Simulation summary

When ordered Ga₀.₅Sc₀.₅N (space group P3m1) is calculated with r2SCAN+rVV10, the hole mass (harmonic mean over directions) is 0.672 m_e.

We ran DFT (PBE) on α-quartz SiO2 (space group P3221) (at 6 GPa) (remark: doubtful) and found that its hole mass (harmonic mean over directions) is 3.283 m_e.

When ScIn2GaN4 (space group P3m1) (+2.4% biaxial strain in the (0001) plane, other dimensions held) is calculated with DFT (PBE), the hole mass (harmonic mean over directions) is 0.337 m_e, the energy relative to the unstrained cell is 15.21 meV/atom and the mean in-plane stress, positive in tension is 6.764 GPa.

We ran r2SCAN meta-GGA on ordered Sn₀.₁₂₅Si₀.₈₇₅C (space group Pm) and found that its hole mass (harmonic mean over directions) is 0.661 m_e.

We ran DFT (PBE) on Y₂Al₅BN₈ (space group P3m1) and found that its hole mass (harmonic mean over directions) is 0.917 m_e.

We ran DFT (PBE) on ScGa₂AlO₆ (space group R3) (remark: doubtful) and found that its hole mass (harmonic mean over directions) is 2.157 m_e.

We ran AM05 on huanzalaite (MgWO₄) (-0.8% biaxial strain in the (100) plane) (remark: doubtful) and found that its hole mass (harmonic mean over directions) is 2.357 m_e.

We ran GLLB-SC on MoSSe (space group P-6m2) and found that its hole mass (harmonic mean over directions) is 0.801 m_e.